Computed values

Calculations on ZrTiSi2 (Pmc21) (+2% uniaxial strain along [001]) with PBEsol yield a density of states N(E) averaged over approximately EF ± 0.2 eV of 0.311 states/eV per atom, an elastic strain energy of 3.344 meV per atom and a uniaxial normal stress (compression negative) of 3.314 GPa.